First-principles data

When O_N–V_N in β-Si₃N₄ is calculated with HSE06 hybrid DFT, the metastable (+2/+1) level relative to the valence band maximum is 2.30 eV, the metastable (+2/+1) level's depth below the conduction band minimum is 3.48 eV, the metastable (+1/0) level relative to the valence band maximum is 1.70 eV and the metastable (+1/0) level's depth below the conduction band minimum is 4.07 eV.
When Se_P–V_P in zinc-blende InP (F4̄3m) is calculated with HSE06 hybrid DFT, the metastable (+2/+1) level relative to the valence band maximum is 0.95 eV and the metastable (+2/+1) level's depth below the conduction band minimum is 0.40 eV.
When Al_Zn–N_O in indium gallium zinc oxide InGaZnO₄ (P2/m) (ordered alloy structure) is calculated with HSE06 hybrid DFT (remark: Al_Zn–N_O(+5) has rearranged away from the named sites; Al_Zn–N_O(+5) may not be converged; the host may rearrange around Al_Zn–N_O(+5)), the metastable (+5/+4) level relative to the valence band maximum is 1.14 eV and the metastable (+5/+4) level's depth below the conduction band minimum is 1.85 eV.
We ran HSE06 hybrid DFT on Ca_Ga–V_Ga in β-Ga₂O₃ (C2/m) (remark: Ca_Ga–v_Ga(-3) may not be converged; Ca_Ga–v_Ga can rearrange into a lower defect) and found that its metastable (-2/-3) level relative to the valence band maximum is 2.42 eV and its metastable (-2/-3) level's depth below the conduction band minimum is 1.77 eV.